Simulation summary

PBEsol predicts that GaHfP₂F (Amm2) has a length of lattice vector a of 7.455 angstrom, a unit-cell parameter b of 3.802 angstrom, a unit cell dimension c of 6.573 angstrom, a density of 5.868 g/cm3, an average nearest-neighbour interatomic distance of 2.325 angstrom and an average distance from Hf to its 6 nearest neighbors of 2.607 angstrom.
PBE predicts that the (100) surface of Pb2CdAs2 (Cmc21) (9.0 Å film) has an average nearest-neighbour interatomic distance of 2.805 angstrom, a geometric slab thickness excluding atomic radii of 6.718 angstrom and a shortest interatomic distance of 2.660 angstrom.
r²SCAN predicts that the (100) surface of ordered Al₀.₇₅In₀.₂₅ (I4/mmm) (10.5 Å film) (remark: doubtful: it includes the strain energy of another functional's geometry) has a surface energy γ of 0.76 J m-2.
r²SCAN gives ordered Hf₀.₁₂₅Zr₀.₈₇₅C (C2/m) an E_form of -1.08 eV per atom.
PBE gives a neutral Ge-on-Sn antisite in SnGeO4 (Pnc2) (24-atom cell, from the pure elements) (remark: doubtful: it includes the strain energy of another functional's geometry) a ΔE_f of -0.29 eV.
r²SCAN gives the (001) surface of FeTi₂S₄ (C2/m) (10.1 Å film) an E_vac − E_F of 5.10 eV.
PBE predicts that neutral Hᵢ in B2 RuAl (Pm3̄m) (32-atom cell, Ru-rich) (remark: doubtful: it includes the strain energy of another functional's geometry) has a ΔE_f of 0.45 eV.
PBE gives the (100) surface of Y₂AlSi₂ (Immm) (6.1 Å film) a density of states N(E) averaged over approximately E_F ± 0.2 eV of 0.738 states/eV per atom.
PBE predicts that the (100) surface of YSc₄N₅ (C2/m) (14.1 Å film) has a surface energy γ of 2.79 J m-2.
PBEsol gives β-brass (CuZn) (Pm3̄m) a length of lattice vector a of 2.906 angstrom. In the lab, it shows a = 2.951 Å (CsCl type (B2)).
PET-OMat-S (machine-learned potential) predicts that Ta₂W₄CN₅ (Cm) has an E_form of -0.52 eV per atom.
PBE+D3(BJ) gives a sheet of 3R-ZrCl2 (R3m) (3 layers) a theoretical electronic band gap of 0.83 eV.
HSE06@PBE gives the (100) surface of BiSi₂TaO₈ (I4̄m2) (6.9 Å film) a theoretical direct gap E_g,dir of 4.236 eV.
PBEsol predicts that MgSnN₂ (P3m1) (remark: doubtful) has a shear modulus (VRH average) of 56.58 GPa, a VRH Young's modulus of 147.1 GPa, an elastic tensor component C11 of 214.7 GPa, an elastic tensor component C12 of 95.94 GPa, an elastic tensor component C13 of 71.51 GPa and an elastic tensor component C33 of 200.0 GPa.
PBE predicts that the (110) surface of Li₂ClF (P4/mmm) (9.5 Å film) (remark: doubtful: the cells may differ in a second way, such as a distortion that only some of them made, so their differences needn't come from the stated change) has a surface energy γ of -0.18 J m-2.
PBEsol gives Ni_Si (8-fold site) in Ca₅Si₃ (Fmmm) (1 in 12) an energy of substitution of 1.92 eV.
HSE06@PBE predicts that Li₂TaNbO₆ (R3) has a theoretical electronic band gap of 5.47 eV.
HSE06@PBE gives the (010) surface of Au₂O₃ (Fdd2) (12.8 Å film) (remark: doubtful: the step to a band edge, which was taken from another method's bands, may not hold here) an electron affinity χ of 6.39 eV.
HSE06 gives the (112̄0) surface of BAlN₂ (P3m1) (4.3 Å film) an electron affinity χ of 2.61 eV.
PBEsol predicts that a neutral Te vacancy in trigonal Te (P3121) (27-atom cell) has a mean outward relaxation of the nearest neighbours around the defect of -0.136 angstrom and a greatest distance moved by any host atom of 0.182 angstrom.
PBEsol gives the (110) surface of TaWMo (I4mm) (4.5 Å film) a density of states N(E) averaged over approximately E_F ± 0.2 eV of 1.314 states/eV per atom.
PBE predicts that As_C in Ge₇C (P4̄3m) (1 in 4) has a length of lattice vector a of 5.562 angstrom, a doped-site bond distance d_avg, averaged over the 4 nearest neighbours of 2.597 angstrom and a per-atom volume change ΔV/V_0 of 4.226 %.
LDA predicts that the (010) surface of Pd₃P (Pnma) (7.4 Å film) has an E_vac − E_F of 4.91 eV.
PBE predicts that the (101̄0) surface of 6H-ZnS (P6₃mc) (11.1 Å film) has an electron affinity χ of 4.20 eV. In the lab, ZnS (phase not stated) shows an electron affinity of 3.8 eV.
PBE predicts that TeSeO₆ (P2₁/c) has a density of 5.530 g/cm3, an average nearest-neighbour interatomic distance of 1.847 angstrom, a length of lattice vector a of 4.966 angstrom, a unit-cell parameter b of 5.109 angstrom, a unit cell dimension c of 8.713 angstrom and an angle β between the conventional lattice vectors a and c of 124.7 deg.
PBEsol gives neutral Va_Te (next to 1 Cd, 2 Mg and 1 Zn) in Mg₂Cd₂ZnTe₅ (Cm) (30-atom cell, from the pure elements) a ΔE_f of 2.85 eV.
PBEsol predicts that HfTaNbC₃ (Imm2) has a length of lattice vector a of 3.178 angstrom, a unit-cell parameter b of 4.498 angstrom, a unit cell dimension c of 9.536 angstrom, a density of 11.90 g/cm3, an average nearest-neighbour interatomic distance of 2.235 angstrom and a shortest interatomic distance of 2.228 angstrom.
PBEsol predicts that the (110) surface of half-Heusler TiNiSn (10.4 Å film) has an average nearest-neighbour interatomic distance of 2.476 angstrom, a geometric slab thickness excluding atomic radii of 8.605 angstrom and a shortest interatomic distance of 2.377 angstrom.
LDA gives P substituting for S in MoSTe (P-3m1) (under -0.8% of biaxial strain in the (0001) plane (on the ordered crystal's own axes), 1 in 8) (remark: doubtful: it includes the strain energy of another functional's geometry) an energy of substitution of 1.43 eV.
PET-OMat-S (machine-learned potential) gives Li₄Au₂GaAs (Cm) an atomic volume of 15.4 Å^3/atom.
MACE-MPA-0 (machine-learned potential) predicts that B-Nb2O5 (C2/c) has an E_form of -2.72 eV per atom. In experiments on Nb2O5 (phase not stated), the formation enthalpy is -463.2 kcal/mol (298 K).
PBE+D3(BJ) gives the (110) surface of NaTl (Pm3̄m) (13.6 Å film) (remark: doubtful: it includes the strain energy of another functional's geometry) a surface energy γ of 0.51 J m-2.